Simulation summary

compound	system	theory	remark	minimum H(molecule)–Co(surface) distance [Å]	(d_ads − d_gas)/d_gas for the molecule's most stretched H-H bond [%]	adsorbate net charge from Bader analysis [e]
Co (0001), bare	H2 adsorbed on a full inhibitor layer of acetic acid (bound by AcOH → C2H3O2* + ½ H2; 6.8 per nm²), 1.47 nm² cell	r²SCAN+rVV10	includes a rearrangement of the surface	1.68	10	0.00